First-principles data

[DFT-r2SCAN] LaAg8Se6 (R-3): average Ag Bader charge = 0.28 e, average La Bader charge = 1.80 e, average Se Bader charge = -0.67 e